Calculated properties

r2SCAN+rVV10 gives triclinic K3Tl2US6 [P-1, No. 2] a volume of 27 Å³/atom.